Calculations on BaAl2Se4 (#66) with r²SCAN+rVV10 yield a hole self-trapping energy of 0.02 eV and a depth of the self-trapped hole's level of 0.46 eV.
Calculations on RbNbB2O6 (#33) with r2SCAN yield a hole self-trapping energy of 0.88 eV and a depth of the self-trapped hole's level of 2.69 eV.
With r2SCAN, we obtain for Zn2Ta2NF11 (#65) a hole self-trapping energy of 1.51 eV and a depth of the self-trapped hole's level of 3.08 eV.
Calculations on rubidium hexafluorohafnate(IV) (#164) with r2SCAN yield a hole self-trapping energy of 1.91 eV and a depth of the self-trapped hole's level of 4.82 eV.
With r²SCAN+rVV10, we obtain for orthorhombic SiSe2 (Ibam) (remark: no self-trapped carrier was found) a hole self-trapping energy of 0.00 eV.
Calculations on ZnInF3 (#221) with r²SCAN+rVV10 yield a hole self-trapping energy of 1.08 eV and a depth of the self-trapped hole's level of 2.60 eV.
With r2SCAN, we obtain for strontium hafnium oxide (#62) a hole self-trapping energy of 0.55 eV and a depth of the self-trapped hole's level of 1.62 eV.
With r2SCAN, we obtain for lanthanum strontium aluminate (#107) a hole self-trapping energy of 0.41 eV and a depth of the self-trapped hole's level of 1.34 eV.
Calculations on spinel cadmium gallium oxide (#227) with r2SCAN yield a hole self-trapping energy of 0.31 eV and a depth of the self-trapped hole's level of 0.92 eV.
Calculations on BeSnF6 (R-3) with r2SCAN yield a hole self-trapping energy of 2.07 eV and a depth of the self-trapped hole's level of 5.29 eV.
With r²SCAN+rVV10, we obtain for B10O9N4 (#174) (remark: no self-trapped carrier was found) a hole self-trapping energy of 0.00 eV.
With r²SCAN+rVV10, we obtain for S6O17 (P1) a hole self-trapping energy of 1.05 eV and a depth of the self-trapped hole's level of 2.22 eV.
With r2SCAN, we obtain for ZrTa2O7 (C2/c) a hole self-trapping energy of 0.52 eV and a depth of the self-trapped hole's level of 1.71 eV.
With r²SCAN+rVV10, we obtain for Sr10(AsO4)6(O2) (#174) a hole self-trapping energy of 1.53 eV and a depth of the self-trapped hole's level of 2.99 eV.
Calculations on Zr2TiO6 (P42/mnm) with r2SCAN yield a hole self-trapping energy of 0.32 eV and a depth of the self-trapped hole's level of 1.42 eV.
With r²SCAN+rVV10, we obtain for RbSbO3 (#148) a hole self-trapping energy of 1.17 eV and a depth of the self-trapped hole's level of 2.86 eV.
With r²SCAN+rVV10, we obtain for Rb2GeCl4 (#18) a hole self-trapping energy of 0.92 eV and a depth of the self-trapped hole's level of 2.31 eV.
Calculations on Be3AlPON4 (#4) with r²SCAN+rVV10 yield a hole self-trapping energy of 0.52 eV and a depth of the self-trapped hole's level of 1.98 eV.
With r²SCAN+rVV10, we obtain for Cs2CaZnCl6 (#225) a hole self-trapping energy of 0.71 eV and a depth of the self-trapped hole's level of 2.53 eV.
With r2SCAN, we obtain for magnesium orthophosphate (#14) a hole self-trapping energy of 1.44 eV, a depth of the self-trapped hole's level of 3.46 eV and a depth of the level of a hole self-trapped on O of 3.46 eV.
With r2SCAN, we obtain for orthorhombic cesium orthomolybdate a hole self-trapping energy of 0.89 eV and a depth of the self-trapped hole's level of 2.69 eV.
With r2SCAN, we obtain for BeAl2SiN4 (Pmn21) a hole self-trapping energy of 0.28 eV and a depth of the self-trapped hole's level of 1.45 eV.
With r2SCAN, we obtain for erbium borate (#167) a hole self-trapping energy of 0.77 eV and a depth of the self-trapped hole's level of 2.06 eV.
Calculations on Al4O2(BO4)(BO3) (#36) with r2SCAN yield a hole self-trapping energy of 1.09 eV and a depth of the self-trapped hole's level of 2.65 eV.